Simulation summary

trigonal N2 Ta1 W1 (space group #156) | PBE (remark: doubtful: it includes the strain energy of another functional's geometry) | E$_{form}$ -0.54 eV/atom
orthorhombic B1 Co1 Fe1 (space group #57), (010) facet, 5.0 Å film | PBE | work function 3.80 eV
cesium monoxide, thin (11$\bar{2}$0)-oriented layer, about 8 Å thick, with K for the outermost Cs | PBE | theoretical E$_g$^dir 0.473 eV
tetragonal CsAuCl$_3$ perovskite, neutral O$_\text{i}$ defect, 30-atom cell, from the pure elements | r2SCAN (remark: doubtful: it includes the strain energy of another functional's geometry) | formation enthalpy 1.33 eV
rhombohedral Ge1 S1 Se1 Sn1 (space group #160) | PET-MAD-S 1.6 (machine-learned potential) (remark: doubtful: it relaxed to a cell whose proportions differ from the given one's by over 8%) | bulk modulus K 26 GPa
indium(III) phosphide, thin (110)-oriented layer, about 10 Å thick, with N for the outermost P | HSE06@PBE | theoretical E$_g$^dir 0.224 eV
LaRh2InSb (space group I4mm), (100) surface, 6.6 Å film | PBEsol | electronic DOS in a window of about ±0.2 eV centered on the Fermi energy 0.506 states/eV per atom
YCl (space group R-3m), sheet, 2 layers | LDA (remark: doubtful: it includes the strain energy of another functional's geometry) | cleaving energy 0.12 J/m2